* Cu₂MnSnSe₃S [Cm]: DFT-r2SCAN nearest-neighbour Cu–S distance 2.27 angstrom, nearest-neighbour Mn–S distance 2.41 angstrom, nearest-neighbour Cu–Se distance 2.42 angstrom, nearest-neighbour Sn–S distance 2.48 angstrom
* Pd₆CuZn₅ [Cmmm]: DFT-r2SCAN nearest-neighbour Pd–Zn distance 2.60 angstrom, nearest-neighbour Pd–Cu distance 2.63 angstrom
* Cu2F3 [Imm2]: DFT-r2SCAN nearest-neighbour Cu–F distance 1.97 angstrom
* Y₃Pd₄P₄ [Immm]: DFT-r2SCAN nearest-neighbour Pd–P distance 2.44 angstrom, nearest-neighbour Y–P distance 2.88 angstrom
* Y₈Ge₃SbTe₄ [R3̄m]: r²SCAN+rVV10 nearest-neighbour Y–Ge distance 2.89 angstrom, nearest-neighbour Y–Sb distance 3.00 angstrom, nearest-neighbour Y–Te distance 3.08 angstrom
* MnNi₁₅Sn₄ [P4/mmm]: DFT-r2SCAN nearest-neighbour Mn–Ni distance 2.50 angstrom, nearest-neighbour Ni–Ni distance 2.50 angstrom, nearest-neighbour Ni–Sn distance 2.60 angstrom
* La₅As₄Te [Immm]: r²SCAN+rVV10 nearest-neighbour La–As distance 3.00 angstrom, nearest-neighbour La–Te distance 3.12 angstrom
* Ba₂LaCu₂VO₈ [P4/mmm]: DFT-r2SCAN nearest-neighbour V–O distance 1.81 angstrom, nearest-neighbour Cu–O distance 1.96 angstrom, nearest-neighbour La–O distance 2.52 angstrom, nearest-neighbour Ba–O distance 2.78 angstrom
* Sr₂YZn₆ [P6/mmm]: DFT-r2SCAN nearest-neighbour Zn–Zn distance 2.55 angstrom, nearest-neighbour Y–Zn distance 3.22 angstrom, nearest-neighbour Sr–Zn distance 3.28 angstrom
* Y₃Pt₂Al₉ [Immm]: DFT-r2SCAN nearest-neighbour Pt–Al distance 2.52 angstrom, nearest-neighbour Al–Al distance 2.63 angstrom, nearest-neighbour Y–Al distance 3.11 angstrom
* LaZnInSe₃ [Cmcm]: r²SCAN+rVV10 nearest-neighbour Zn–Se distance 2.44 angstrom, nearest-neighbour La–Se distance 2.99 angstrom, nearest-neighbour In–Se distance 3.30 angstrom
* Tl₂CdMnBr₆ [R3̄]: r²SCAN+U+rVV10 nearest-neighbour Mn–Br distance 2.67 angstrom, nearest-neighbour Cd–Br distance 2.75 angstrom, nearest-neighbour Tl–Br distance 3.28 angstrom